formula & symmetry & case & method & calculated maximum bandgap in the neighbourhood of the Fermi energy [eV] & calculated highest occupied to lowest unoccupied eigenvalue gap [eV] \\
\hline
GaAl4As5 & Imm2 & - & PW91 & 1.461 & 1.461 \\
monoclinic mercury zinc sulfide (HgZn₃S₄) & No. 6 & neutral sulfur vacancy (V_S) (site 3 of 4), under +2% of biaxial strain in the (010) plane ({11-20} on the underlying hexagonal axes), 32-atom cell & HSE06 & 2.064 & 2.064 \\